DFT results

At the harmonic transition-state theory on r²SCAN+rVV10//rev-vdW-DF2 level, the reaction Rh(EtCp)(cod)* + O* → Rh(EtCp)* + cyclo[CH(O)CH2CH2CHCHCH2CH2CH]* on Rh(211) precovered with 7.9 O per nm² (1.78 nm² cell, cod: 1,5-cyclooctadiene) (remark: the same calculation in rev-vdW-DF2 missed its lab check on clean surfaces' barriers; the layer rearranges into a higher form than its reference, and a lower one may exist; the barrier may be too high, as the path starts above the reactants' lowest state; only an estimate, as no saddle converged; the slab's lower magnetic state isn't used; may be too fast, as any rise to the separated fragments isn't counted) shows a log10 of the forward rate constant in s⁻¹ (200 °C, per site at unit coverages) of -12.6, a log10 of the forward rate constant in s⁻¹ (300 °C, per site at unit coverages) of -7.9 and a log10 of the forward rate constant in s⁻¹ (400 °C, per site at unit coverages) of -4.6. At the harmonic transition-state theory on r²SCAN+rVV10//rev-vdW-DF2 level, the reaction RuCp2* → Ru(cyclo[CCHCHCHCH])(Cp)* + H* on Ru(10-15) precovered with 8.9 O per nm² (simulation cell of 1.69 nm² in the surface plane) (remark: the same calculation in rev-vdW-DF2 missed its lab check on clean surfaces' barriers; the layer rearranges into a higher form than its reference, and a lower one may exist; an adsorbate's ring lies on the surface, and has nearly left its metal; the layer has a lower arrangement that the search missed; the search may have missed a lower arrangement of the layer; may be too fast, as any rise to the separated fragments isn't counted) shows a log10 of the forward rate constant in s⁻¹ (200 °C) of 5.9, a log10 of the forward rate constant in s⁻¹ (300 °C) of 7.3 and a log10 of the forward rate constant in s⁻¹ (400 °C) of 8.4. According to harmonic transition-state theory on RPBE//rev-vdW-DF2, the reaction Ru(C2H5)Cl3* → RuCl3* + C2H5* on Al/Ru-terminated RuAl(110) (remark: further bonds break past the saddle) has a log10 of the forward rate constant in s⁻¹ (200 °C) of 6.3, a log10 of the forward rate constant in s⁻¹ (300 °C) of 7.4, a log10 of the forward rate constant in s⁻¹ (400 °C) of 8.2 and a log10 of the backward rate constant in s⁻¹ (300 °C, per site at unit coverages) of 11.4. At the harmonic transition-state theory on r²SCAN+rVV10//rev-vdW-DF2 level, the loss of one H atom from adsorbed SiH(CH3)3 to the Mo(110) surface, leaving Si(CH3)3* and H*, at a chlorine precoverage of 8.0 atoms per nm² (simulation cell of 1.12 nm² in the surface plane) (remark: the same calculation in rev-vdW-DF2 missed its lab check on clean surfaces' barriers; the layer rearranges into a higher form than its reference, and a lower one may exist; may be too fast, as any rise to the separated fragments isn't counted) shows a log10 of the forward rate constant in s⁻¹ (200 °C) of 5.7, a log10 of the forward rate constant in s⁻¹ (300 °C) of 6.7, a log10 of the forward rate constant in s⁻¹ (400 °C) of 7.4 and a log10 of the reaction probability per collision from the gas (300 °C, if the layer doesn't block it) of -6.0. At the harmonic transition-state theory on RPBE//rev-vdW-DF2 level, the reaction Ir(CH2CHCHCH2)(Cp)* + O* → Ir(cyclo[CCHCHCHCH])(CH2CHCHCH2)* + OH* on Ir(100) shows a log10 of the forward rate constant in s⁻¹ (200 °C, per site at unit coverages) of 9.7, a log10 of the forward rate constant in s⁻¹ (300 °C, per site at unit coverages) of 10.1 and a log10 of the forward rate constant in s⁻¹ (400 °C, per site at unit coverages) of 10.5. At the harmonic transition-state theory on r²SCAN+rVV10//rev-vdW-DF2 level, the reaction Ni(EtCp)2* → Ni(EtCp)* + (EtCp)* on Al/Ni-terminated NiAl(110) precovered with 1.8 CH3CH(CH2)CH3 per nm² (1.64 nm² cell) (remark: the same calculation in rev-vdW-DF2 missed its lab check on clean surfaces' barriers; DFT didn't follow the whole path; may be too fast, as any rise to the separated fragments isn't counted) shows a log10 of the forward rate constant in s⁻¹ (200 °C) of 5.0, a log10 of the forward rate constant in s⁻¹ (300 °C) of 6.5, a log10 of the forward rate constant in s⁻¹ (400 °C) of 7.4 and a log10 of the reaction probability per collision from the gas (300 °C, if the layer doesn't block it) of -7.2. According to harmonic transition-state theory on rev-vdW-DF2, the splitting of surface-bound SiH2I2 into surface-bound SiHI2 and H on the Ni/Si-terminated (111) face of NiSi already carrying 8.6 CO adsorbates per square nanometer (simulation cell of 1.16 nm² in the surface plane) (remark: this method missed its lab check on clean surfaces' barriers; the surface itself rearranges; it may split as it lands; the layer rearranges into a higher form than its reference, and a lower one may exist; the barrier may be too low, as DFT didn't follow the whole path) has a log10 of the forward rate constant in s⁻¹ (200 °C) of -7.2, a log10 of the forward rate constant in s⁻¹ (300 °C) of -3.7 and a log10 of the forward rate constant in s⁻¹ (400 °C) of -1.3. According to harmonic transition-state theory on RPBE//rev-vdW-DF2, the reaction Cu(P(CH3)3)(acac)* → Cu(acac)* + P(CH3)3* on Al-terminated θ-CuAl2(001) precovered with 16.4 H per nm² (1.83 nm² cell, acac: acetylacetonate) (remark: the surface itself rearranges; a bond is so stretched that an adsorbate may be little more than its pieces; the layer rearranges into a higher form than its reference, and a lower one may exist; an adsorbed state may be short-lived; it may split as it lands; the saddle has no imaginary mode on a rigid slab; may include a further rebuilding of the surface; may be too fast, as any rise to the separated fragments isn't counted; the reactant is unbound in this method, so this means little) has a log10 of the forward rate constant in s⁻¹ (200 °C) of 0.6, a log10 of the forward rate constant in s⁻¹ (300 °C) of 2.6 and a log10 of the forward rate constant in s⁻¹ (400 °C) of 4.0. At the harmonic transition-state theory on RPBE//rev-vdW-DF2 level, *Al(CH3)2Cl → *Al(CH3)2 + *Cl on Ni2Al3(10-11) (Al-terminated) shows a log10 of the forward rate constant in s⁻¹ (200 °C) of 10.1, a log10 of the forward rate constant in s⁻¹ (300 °C) of 10.6, a log10 of the forward rate constant in s⁻¹ (400 °C) of 10.9, a log10 of the backward rate constant in s⁻¹ (300 °C, per site at unit coverages) of 8.9 and a log10 of the reaction probability per collision from the gas (300 °C) of -0.2. At the harmonic transition-state theory on optB88-vdW//rev-vdW-DF2 level, the reaction Al(hfac)(CH3)2* → Al(CH3)2* + hfac* on Al/Cu-terminated η2-CuAl(001) (axes b < c < a) (hfac: hexafluoroacetylacetonate) (remark: the same calculation in rev-vdW-DF2 missed its lab check on barriers; the path may rise further; a lower path, on which other bonds change too, may exist; only an estimate, as no saddle converged) shows a log10 of the forward rate constant in s⁻¹ (200 °C) of 1.8, a log10 of the forward rate constant in s⁻¹ (300 °C) of 3.9, a log10 of the forward rate constant in s⁻¹ (400 °C) of 5.4, a log10 of the backward rate constant in s⁻¹ (300 °C, per site at unit coverages) of 10.0 and a log10 of the reaction probability per collision from the gas (300 °C) of 0.0.